Computed values

Formula & Symmetry & Theory & Result \\
\hline
MnBiKBr$_{6}$ & #163 & r²SCAN+U+rVV10 & m$_{h}$* (ab plane) 19 m_0; hole effective mass along the c axis 29 m_0 \\
TiGd$_{2}$O$_{5}$ & #62 & r2SCAN & hole effective mass along the a axis 2.5 m_0; hole eff. mass (b direction) 7.5 m_0; hole effective mass along the c axis 8.7 m_0 \\
SrNiIO6 & C2 & r2SCAN & hole effective mass at 2 degrees from the crystallographic a direction 2.4 m_0; hole eff. mass (b direction) 8.4 m_0 \\
Ni-struvite (NH4NiPO4·6H2O) & - & r²SCAN+U+rVV10 & hole effective mass along the a axis 2.7 m_0; hole eff. mass (b direction) 6.5 m_0; hole effective mass along the c axis 8.8 m_0 \\
C9H8AgN5O3S2 & No. 4 & r²SCAN+rVV10 & hole eff. mass (b direction) 4.5 m_0; hole effective mass at 4 degrees from the crystallographic a direction 7.4 m_0; m* of holes at 4° from the normal to (001) 43 m_0 \\
WMn$_{3}$O$_{6}$ & #148 & r²SCAN+U & m$_{h}$* (ab plane) 4.2 m_0; hole effective mass along the c axis 5.0 m_0 \\
Cm(CN2)Cl & P21/m & r2SCAN & hole effective mass along the a axis 0.99 m_0; hole eff. mass (b direction) 8.8 m_0; hole effective mass m$_{h}$* normal to the (001) plane 30 m_0 \\
Rh$_{2}$CaP$_{2}$ & #154 & r2SCAN & m$_{h}$* (ab plane) 1.5 m_0; hole effective mass along the c axis 0.66 m_0 \\
ordered Sn$_{0.5}$Si$_{0.5}$Se$_{2}$ & #112 & r²SCAN+rVV10 & m$_{h}$* (ab plane) 3.1 m_0; hole effective mass along the c axis 1.9 m_0 \\
C$_{10}$H$_{24}$ClGaN$_{2}$O$_{2}$ & #2 & r²SCAN+rVV10 & hole effective mass along the c axis 2.2 m_0 \\
Cu$_{3}$Cr$_{4}$P$_{6}$O$_{24}$ & #2 & r²SCAN+U & hole mass 21° off [101] 19 m_0; hole mass 15° off [11$\bar{1}$] 31 m_0 \\
β-FeSO$_{4}$ & - & r²SCAN+U & hole effective mass along the c axis 45 m_0 \\
BiCa$_{2}$Li$_{2}$Sb & #187 & r²SCAN+rVV10 & m$_{h}$* (ab plane) 0.58 m_0; hole effective mass along the c axis 0.087 m_0 \\
C$_{17}$H$_{14}$N$_{2}$O$_{3}$ & #2 & r²SCAN+rVV10 & hole effective mass m$_{h}$* at 2° from [010] 2.9 m_0; m* of holes at 18° from the normal to (001) 28 m_0 \\
GaCoSm$_{3}$S$_{7}$ & #173 & r2SCAN & m$_{h}$* (ab plane) 13 m_0; hole effective mass along the c axis 2.7 m_0 \\
UCs$_{2}$I$_{4}$Br$_{2}$ & #2 & r²SCAN+U & effective mass of holes at 4° to the bc-plane normal 1.8 m_0; hole mass 10° off [01$\bar{1}$] 4.6 m_0; hole mass 9° off [011] 7.1 m_0 \\
SnZnMg$_{2}$F$_{8}$ & #65 & r2SCAN & hole eff. mass (b direction) 0.82 m_0; hole effective mass along the c axis 2.2 m_0; hole effective mass along the a axis 35 m_0 \\
TbSmK$_{2}$O$_{4}$ & #10 & r2SCAN & hole effective mass along the a axis 1.7 m_0; hole eff. mass (b direction) 1.7 m_0; hole effective mass m$_{h}$* normal to the (001) plane 7.0 m_0 \\
PuScPbO$_{6}$ & #163 & r2SCAN & m$_{h}$* (ab plane) 19 m_0; hole effective mass along the c axis 1.1 m_0 \\
KVO$_{2}$(SeO$_{4}$)·H$_{2}$O & #14 & r2SCAN & effective mass of holes at 19° to the c-axis 8.9 m_0; effective mass of holes at 19° to the bc-plane normal 11 m_0 \\
C$_{3}$H$_{9}$N$_{9}$O & #4 & r²SCAN+rVV10 & hole eff. mass (b direction) 3.6 m_0 \\
CaY2Se4 & Imma & r²SCAN+rVV10 & hole eff. mass (b direction) 0.57 m_0; hole effective mass along the c axis 1.1 m_0; hole effective mass along the a axis 2.2 m_0 \\
δ-CaTeO$_{3}$ & - & r²SCAN+rVV10 & hole effective mass along the c axis 1.8 m_0; hole effective mass along the a axis 3.6 m_0; hole eff. mass (b direction) 5.2 m_0 \\
MnS$_{2}$ & #166 & r²SCAN+rVV10 & m$_{h}$* (ab plane) 1.4 m_0; hole effective mass along the c axis 1.3 m_0 \\
CrCs$_{3}$F$_{7}$ & #55 & r²SCAN+U & hole eff. mass (b direction) 2.2 m_0; hole effective mass along the a axis 2.4 m_0; hole effective mass along the c axis 42 m_0 \\
InNa$_{3}$F$_{6}$ & #148 & r2SCAN & m$_{h}$* (ab plane) 23 m_0; hole effective mass along the c axis 13 m_0 \\
Y$_{2}$NaKCl$_{8}$ & #10 & r²SCAN+rVV10 & m* of holes at 2° from the normal to (001) 9.0 m_0; hole eff. mass (b direction) 13 m_0; hole effective mass at 2 degrees from the crystallographic a direction 20 m_0 \\
Cd$_{2}$K$_{11}$Sb$_{5}$ & #2 & r²SCAN+rVV10 & hole mass 25° off [111] 7.3 m_0; hole mass 17° off [1$\bar{1}$1] 8.4 m_0; hole mass 11° off [10$\bar{1}$] 22 m_0 \\
AlInMgTe$_{4}$ & #82 & r²SCAN+rVV10 & m$_{h}$* (ab plane) 0.75 m_0; hole effective mass along the c axis 0.80 m_0 \\
Na$_{2}$CuN$_{4}$O$_{12}$ & #14 & r2SCAN & hole effective mass along the c axis 17 m_0; hole eff. mass (b direction) 24 m_0 \\
PaKRb$_{2}$S$_{4}$ & #10 & r²SCAN+rVV10 & hole eff. mass (b direction) 1.1 m_0; effective mass of holes at 7° to the c-axis 1.4 m_0; effective mass of holes at 7° to the bc-plane normal 1.9 m_0 \\
Al$_{2}$Si$_{2}$O$_{7}$ & #12 & r2SCAN & effective mass of holes at 6° to the bc-plane normal 2.2 m_0; hole eff. mass (b direction) 7.8 m_0; effective mass of holes at 6° to the c-axis 8.3 m_0 \\